Within PBE, the (110) surface of IrCuAl2 in Cmme (10.8 Å film) is found to have a surface energy of 1.57 J m-2.
The (0 1 0) face of Li2TaNbO6 in Amm2 (13.3 Å film) was studied in PBE, where its surface energy equals 0.15 J m-2.
The (1 1 1) face of L12 Zr3Al (7.5 Å film) was studied in EAM (force field), where its surface energy equals 1.19 J m-2.
Within PBE, the (1 0 0) face of TaMoN in P4/nmm (6.2 Å film) is found to have a surface energy of 3.05 J m-2.
The (1 1 0) face of VPtSi in F-43m (8.2 Å film) was studied in PBE, where its surface energy equals 1.68 J m-2.
Within LDA, the (1 0 0) face of ScIn2N3 in Cmc21 (16.0 Å film) (remark: doubtful: it includes the strain energy of another functional's geometry) is found to have a surface energy of 1.57 J m-2.
Within PBE, the (0 0 1) face of aluminum tantalate in C2/m (18.5 Å film) (remark: doubtful: it includes the strain energy of another functional's geometry) is found to have a surface energy of 0.71 J m-2.
Within PBEsol, the (1 1 0) face of cubic double perovskite BYNO (5.9 Å film) is found to have a surface energy of 1.24 J m-2.
Within PET-OMAD-S (machine-learned potential), the (11-20) face of SnGe2SeTe2 in P3m1 (4.1 Å film) is found to have a surface energy of 0.26 J m-2.
The (11-20) face of sudburyite (palladium antimonide) (6.1 Å film) was studied in LDA, where its surface energy equals 1.09 J m-2.
Within PBE, the (0 0 1) face of α-potassium borohydride in F-43m (10.0 Å film) is found to have a surface energy of 0.09 J m-2.
The (0 1 0) face of Ti2CuAl3 in Cm (5.8 Å film) was studied in PBE, where its surface energy equals 1.76 J m-2.
Within PBE, the (11-20) face of PtSeTe in P3m1 (3.9 Å film) is found to have a surface energy of 0.47 J m-2.
The (10-10) surface of CrFe2 in P-3m1 (13.7 Å film) was studied in PET-OMat-S (machine-learned potential), where its surface energy equals 2.86 J m-2.
The (1 0 0) face of In5P3As2 in I-4m2 (8.4 Å film) was studied in r²SCAN (remark: doubtful: it includes the strain energy of another functional's geometry), where its surface energy equals 0.65 J m-2.
Within SevenNet-0 (machine-learned potential), the (1 1 0) face of WReB in Fmmm (8.1 Å film) is found to have a surface energy of 2.50 J m-2.
Within PET-MAD-S 1.6 (machine-learned potential), the (11-20) face of HgZnTe2 in R3m (6.8 Å film) is found to have a surface energy of 0.26 J m-2.
The (11-20) face of MgBe2As2 in P-3m1 (7.5 Å film) was studied in LDA (remark: doubtful: it includes the strain energy of another functional's geometry), where its surface energy equals 0.88 J m-2.
Within PBEsol, the (11-20) face of PbCdSSe in R3m (8.3 Å film) (remark: doubtful: it includes the strain energy of another functional's geometry) is found to have a surface energy of 0.39 J m-2.
The (11-20) face of GeSi3C3Sn in P3m1 (5.1 Å film) was studied in PBE, where its surface energy equals 1.02 J m-2.
The (1 0 0) face of MgHg4Te5 in I-4m2 (6.9 Å film) was studied in PBEsol, where its surface energy equals 0.23 J m-2.
Within MACE-MPA-0 (machine-learned potential), the (010) surface of In2GaPSb2 in Imm2 (6.7 Å film) is found to have a surface energy of 0.39 J m-2.
Within PBE+rVV10L, the (1 1 0) face of W3Mo2 in C2/m (8.4 Å film) (remark: doubtful: it includes the strain energy of another functional's geometry) is found to have a surface energy of 3.67 J m-2.
Within r²SCAN, the (1 0 0) face of ZrTi3O8 in Cmmm (9.7 Å film) is found to have a surface energy of 1.02 J m-2.
Within PBE, the (0 0 1) face of tantalum hemicarbide in Fd-3m (4.4 Å film) is found to have a surface energy of 2.31 J m-2.
Within PET-OMAD-S (machine-learned potential), the (11-20) surface of Cd4S3Se in P3m1 (8.5 Å film) is found to have a surface energy of 0.35 J m-2.
The (100) surface of TiTaGe2Si2 in C2 (4.3 Å film) was studied in r²SCAN, where its surface energy equals 1.43 J m-2.
Within PBE, the (111) surface of fluorite-type LuH2 in Fm-3m (14.5 Å film) is found to have a surface energy of 0.86 J m-2.
Within PBE, the (1 1 0) face of PbSnS2 in Pmc21 (8.9 Å film) is found to have a surface energy of 0.21 J m-2.
Within PBE, the (1 0 0) face of RhPd2 in C2/m (13.5 Å film) is found to have a surface energy of 1.70 J m-2.
Within PBEsol, the (311) surface of Pd in Fm-3m (10.5 Å film) is found to have a surface energy of 1.95 J m-2. When Pd (fcc, Fm-3m) is measured, the mean surface energy is 2.1 J/m².
The (1 1 0) face of RuFe2Ni in P4/mmm (6.3 Å film) was studied in r²SCAN (remark: doubtful: it includes the strain energy of another functional's geometry), where its surface energy equals 2.22 J m-2.